Computed values

Compound  Space group  Case  Functional  Remark  Result
NiCl2(NH3) → NiCl2 + NH3 (gas phase)  -  -  ωB97M-V//ωB97X-D3(BJ)  not checked against measurements  bond cleavage energy at 0 K 1.18 eV
amorphous Ga-Zn mixed oxide with a molar Ga-to-Zn ratio of 5:1  -  Ga atom (bonded to 4 O at 1.81 to 1.88 Å), defect-free quenched configuration #1  r2SCAN with semicore states  such values missed their lab check; a learned potential made the glass  gallium-71 quadrupolar coupling C_Q -11.3 MHz
amorphous InGaZnO4 of low density (5.24 g/cm³)  -  O atom (bonded to 1 In and 2 Zn at 1.87 to 2.09 Å), defect-free, quenched sample 1  LAK on r2SCAN geometries  such values missed their lab check; a learned potential made the glass  oxygen-17 quadrupolar coupling C_Q 4.87 MHz
single Co adatom on Ru(0001) covered by one pseudomorphic Ni layer  -  -  r2SCAN+rVV10  this method missed its lab check on metal adatoms; it's partly embedded in the top layer; the program warned about an electronic state; the added element's arrangement is assumed  energy change on adsorbing an isolated atom on the surface (negative if bound) -3.756 eV
substrate-free HfO2 film with a thickness of 6 cation layers, cut parallel to the (001) plane of the polar Pca21 crystal  -  polar axis along c, F⁻ added to the positive face and F substituted for O on the negative face, 2 of each per 26 Å² cell, face polarity as cut  PBEsol on r2SCAN+rVV10 geometries  not checked against measurements; the film left that phase as it relaxed, and what it became depends on the search; rough, as the bare film leaves this phase  energy change ΔE on adding charges to the faces of the bare film by uptake of HF and loss of H2O (per pair, negative when favoured) -2.697 eV
V_Se+V_Se pair on neighbouring sites spanning the layer of free-standing 1T-HfSe2 monolayer  -  -  rev-vdW-DF2  depends on the cell's size; not checked against measurements  binding energy for neutral pair from neutral constituents (positive if bound) -0.68 eV
gas-phase electron-impact dissociative ionization e + ReF3 → ReF2⁺ + F + 2e  -  -  CCSD(T)//ωB97X-D3(BJ)  not checked against measurements  0 K thermochemical limit for the reaction 13.75 eV
dehydrated amorphous SiO2 surface exposing strained silicon atoms and bearing 1.4 free OH groups per square nanometer  -  C atom (in C5HF6O2; bonded to H and 2 C) of reacted hexafluoroacetylacetone (enol) (split into C5HF6O2 (on Si) and H (on O)), surface coverage 0.69 nm⁻²  HSE06 ΔSCF on r2SCAN+rVV10 geometries  not checked against measurements; one small patch, and a learned potential made the glass; the surface is metastable, as it has a lower form; other products may be lower  ΔBE(C 1s) vs. C bonded to H and 2 C in Hhfac(g) -0.53 eV
AlMe3 adsorbed on hydroxylated wurtzite ZnO(10-10), with 3.0 terminal OH, 3.0 bridging OH and 3.0 H2O per nm²  -  0.75 intact molecules per nm²  r2SCAN+rVV10  a bond of the surface opens  Q_Bader(adsorbate), net 0.01 e; ΔE_vac on adsorption 0.87 eV
gaseous RhCl⁺  -  quartet, cation of: rhodium monochloride  ωB97M-V//ωB97X-D3(BJ)  the doublet is spin-contaminated, so the true gap may differ much  electronic energy of the doublet relative to the quartet 0.43 eV
Ga2O3 bulk  C2/m  etch reaction 1/2 Ga2O3(s) + 3 CH3COOH(g) → Ga(CH3COO)3(g) + 1.5 H2O(g)  rev-vdW-DF2//r2SCAN+rVV10  only r2SCAN+rVV10 has a lab check's verdict  overall reaction energy per removed atom 0.24 eV
amorphous multicomponent oxide with In, Ga and Zn cations in a mole ratio of 2:1:1  -  O atom (bonded to 3 In and 1 Zn at 1.93 to 2.34 Å), defect-free quenched configuration #2  HSE06 on r2SCAN geometries  such values missed their lab check; a learned potential made the glass  oxygen-17 quadrupolar coupling C_Q -2.16 MHz